Simulation summary

step in which adsorbed CCCHO and adsorbed O react to give adsorbed CCCO and adsorbed OH on Ru(10-15); r2SCAN+rVV10//rev-vdW-DF2 (remark: the same calculation in rev-vdW-DF2 missed its lab check); ΔE‡ from the separately adsorbed reactants: 1.79 eV
conversion of surface-bound cyclo[C(CC)CHCHCHCHCH] to cyclo[C(CC)CCHCHCHCH] by O adatoms, with OH* as co-product, on Mo(111); optB88-vdW//rev-vdW-DF2 (remark: the same calculation in rev-vdW-DF2 missed its lab check); ΔE‡ from the separately adsorbed reactants: 1.21 eV